Computed values

* ferroelectric orthorhombic hafnium dioxide, Y_{Hf}–Al_{Hf} center, charge -1, spin 1/2, about C1 symmetry, nucleus: Hf with 7 O at 2.06 to 2.30 Å, 3.58 Å from the atom with the most spin: r2SCAN on HSE06 geometries (remark: this charge is never the stable one; the electron may be partly the host's own; the isotropic part lacks core polarization) isotropic ¹⁷⁷Hf hyperfine coupling a -5.66 MHz, axial ¹⁷⁷Hf hyperfine coupling b (A∥ = a + 2b) 0.32 MHz